DFT results

La10Al5Br4 (I4/mcm) / r2SCAN+rVV10 / imaginary part of the dielectric constant due to interband transitions at 3 eV 7.8 / imaginary part of the dielectric constant due to interband transitions at 5 eV 4.7
SrCaHgAs2 (Cmc2_1) / r2SCAN + spin-orbit coupling / r²SCAN energy gap with spin-orbit interaction 0.51 eV
LaY2MgO (P4/mmm) / r2SCAN / unscreened plasma energy of the conduction electrons 3.52 eV / energy of the lowest plasmon mode 7.99 eV / total solar absorptance of an opaque surface 44 % / visible light transmittance of a 10 nm film 25 % / spectral extent of optical hyperbolicity 0.00 eV / avg. Im ε_inter for λ from 800 to 2500 nm 24
HfNbGeC (P-3m1) / r2SCAN / imaginary part of the dielectric constant due to interband transitions at 3 eV 16 / imaginary part of the dielectric constant due to interband transitions at 5 eV 11